Calculated properties

formula & space group & case & method & result \\
\hline
Fe$_4$MnZnO$_8$ & F-43m, cubic & gap: HSE06, wavelength: 589, thickness: 500 & r2SCAN+U with independent particles and HSE06's gap & spread of the onset of absorption between polarisations 0.00 eV; absorption coefficient at 589 nm 0.29 per μm; limiting solar efficiency of a film 500 nm thick 14.1 %; electronic permittivity by independent particles 5.04 \\
GaInZn$_4$O$_7$ & P6$_3$/mmc, hexagonal & - & DFT (r2SCAN) & shear modulus 53 GPa; Young's modulus 144 GPa \\
Sn$_4$AgRu & I422, tetragonal & - & r2SCAN+rVV10 & net moment 0.00 μB/atom \\
AlTi$_4$C$_3$ & P6$_3$/mmc, hexagonal & - & DFT (r2SCAN) & density 4.38 g/cm³; energy above competing phases -2 meV/atom; cohesive energy 6.56 eV/atom; states at Fermi level 0.23 per eV per atom \\
MgB2O4 & C2/c & - & DFT-LDA & volume 7.6 Å³/atom \\
aragonite-type SrCO$_3$ & - & (101) face & r2SCAN+rVV10 & surface energy 0.67 J/m2 \\
AlNi$_5$Sc$_{12}$ & Immm, orthorhombic & - & DFT (r2SCAN) & energy of formation -0.35 eV/atom \\
ordered Cd$_{0.5}$Zn$_{0.5}$Te$_{0.5}$Se$_{0.5}$ & R3m, rhombohedral & temperature: 300, mass of: Zn, mass: 112.4 & Boltzmann equation in r2SCAN+rVV10, with Zn's mass set to 112.4 & share of the lattice thermal conductivity that is tunnelling between modes at 300 K by the Boltzmann equation in r2SCAN, with one element's mass changed 1.24 %; share of the heat-carrying phonons' scattering that is by four-phonon collisions at 300 K by the Boltzmann equation in r2SCAN, with one element's mass changed 22.5 %; free path beyond which half of the heat is carried at 300 K by the Boltzmann equation in r2SCAN, with one element's mass changed 173.5 nm; lattice thermal conductivity along a at 300 K by the Boltzmann equation in r2SCAN, with one element's mass changed 7.01 W/(m K); lattice thermal conductivity along b at 300 K by the Boltzmann equation in r2SCAN, with one element's mass changed 7.01 W/(m K); lattice thermal conductivity along c at 300 K by the Boltzmann equation in r2SCAN, with one element's mass changed 6.71 W/(m K) \\
In$_3$Y$_4$ & R-3, rhombohedral & - & DFT (r2SCAN) & largest atomic moment 0.54 μB; magnetisation 0.00 T; size of the spin polarisation at Fermi level 0.00 %; lead of parallel spins over the best other order -42 meV per magnetic atom \\
RbIn5S8 & C2/m & - & strained cells' stresses (r2SCAN+rVV10) & longitudinal modulus, as AMSET was given it 73 GPa \\
ordered ZnGeAs$_{0.5}$P$_{1.5}$ & C2, monoclinic & - & strained cells' levels (r2SCAN, without spin-orbit coupling) & holes' deformation potential 1.7 eV \\
Sn$_3$SrTe$_4$ & P4/mmm, tetragonal & (112) face & r2SCAN+rVV10 & surface energy 0.40 J/m2 \\